Simulation summary

Crystal & Symmetry & Functional & Shear modulus [GPa] & E [GPa] & Transverse contraction ratio & Crystal density [g/cm³] & Bulk modulus [GPa] & Universal anisotropy index A^U \\
\hline
RhCoMn₂Ti₂Ge₂ & P-4m2 & r2SCAN & 125 & 317 & 0.26 & 8.47 & 222 & 0.00 \\
SnBi₂Se₄ & Cmcm & r2SCAN+rVV10 & 10.4 & 29.0 & 0.39 & 7.07 & 43.0 & 25 \\
CrMn₂O₄ & C2/c & r2SCAN+U & 57.1 & 154 & 0.35 & 4.88 & 171 & 0.64 \\
Ni₁₂YB₆ & R-3m & r2SCAN & 106 & 273 & 0.29 & 7.61 & 214 & 0.19 \\
TbCuIn & P-62m & r2SCAN & 43.7 & 112 & 0.28 & 8.92 & 83.7 & 1.6 \\
BiAu₂Pd₉ & P4/mmm & r2SCAN & 40.4 & 112 & 0.39 & 13.4 & 165 & 1.5 \\
Pt₂CaO₆ & P-31m & r2SCAN & 44.6 & 118 & 0.32 & 7.52 & 93.1 & 0.79 \\
Zr2CBi2 & R-3m & r2SCAN+rVV10 & 23.8 & 62.9 & 0.32 & 8.98 & 48.0 & 12 \\
GaAuLa₂ & Amm2 & r2SCAN & 14.4 & 39.9 & 0.38 & 8.08 & 56.7 & 3.0 \\
BiCrIrO6 & P42nm & r2SCAN+U & 84.3 & 220 & 0.30 & 8.77 & 182 & 2.6 \\
In₆HfLa & P4/mmm & r2SCAN & 28.7 & 75.3 & 0.31 & 8.52 & 66.3 & 0.02 \\
C₄H₁₆In₂N₂S₇Sb₂ & C2/c & r2SCAN+rVV10 & 9.1 & 23.0 & 0.26 & 2.80 & 15.6 & 0.82 \\
Mo9Se11 & P63/m & r2SCAN & 16.3 & 42.6 & 0.31 & 5.96 & 32.2 & 1.7 \\
Al₁₂Bi₂Sr₆O₂₇ & R3 & r2SCAN & 50.7 & 128 & 0.26 & 4.33 & 89.8 & 0.05 \\
BiTaTi₆ & Amm2 & r2SCAN & 40.3 & 108 & 0.34 & 7.68 & 111 & 2.0 \\
Cu₂Cs₂Sb₂Se₅ & P-1 & r2SCAN+rVV10 & 10.7 & 27.7 & 0.30 & 5.16 & 21.6 & 0.97 \\
HfV4S8 & P63/mmc & r2SCAN & 56.5 & 133 & 0.18 & 4.63 & 68.1 & 0.08 \\
Al₂Ag₅Ca & Immm & r2SCAN & 22.0 & 60.0 & 0.36 & 6.70 & 69.4 & 1.0 \\
SnIn₂Te & I-42d & r2SCAN+rVV10 & 16.9 & 44.2 & 0.31 & 5.51 & 38.7 & 0.73 \\
V₃IrO₉ & C2/c & r2SCAN+U & 27.5 & 69.0 & 0.26 & 4.07 & 44.9 & 0.72 \\
InPd₆Nb & P4/mmm & r2SCAN & 79.6 & 209 & 0.31 & 11.3 & 183 & 0.29 \\
orthorhombic BiSbSe3 & Pnma & r2SCAN+rVV10 & 15.4 & 39.5 & 0.28 & 6.73 & 27.1 & 2.2 \\
NbIrGe & Pnma & r2SCAN & 103 & 270 & 0.31 & 12.7 & 241 & 0.20 \\
Zn₅Sr & P6/mmm & r2SCAN & 36.8 & 93.0 & 0.26 & 6.31 & 64.5 & 0.56 \\